Calculated properties

crystal; system; functional; remark; EB(Ru 3d5/2) (EF = 0, calibrated to one experimental line) [eV]; Ru 3d5/2 core-level shift with respect to the substrate line [eV]
bare Ru(0001); "surface Ru atom (bonded to 9 Ru, and to 2 C and Cr of the adsorbate; 0.2 Å above the adsorbate-free surface's top heavy atom; one of 3 alike) beside intact adsorbed Cr(CO)6, coverage 0.99 per nm²"; PBEsol ΔSCF on r2SCAN+rVV10 geometries; "its lab check passed, but had no case like this; at best metastable, as a reacted form is lower"; 279.75; -0.25